{"formula": "otherwise bromine-covered silicon (001)-(2×1) surface", "case": "reaction Si2H6(g) → SiH3* + SiH3* (dissociative adsorption) at the two atoms of one dimer (bare Si and bare Si), slab model with a 2.36 nm² lateral cell", "xc": "HSE06-D3(BJ)//r2SCAN+rVV10 with a CCSD(T) cluster correction", "remark": "r2SCAN+rVV10 missed its lab check on barriers", "activation barrier (from the adsorbed state) [eV]": 0.88, "transition-state energy (relative to the separated reactants) [eV]": 0.23, "reverse barrier [eV]": 2.89, "overall barrier (largest rise from any state to a later one) [eV]": 0.88}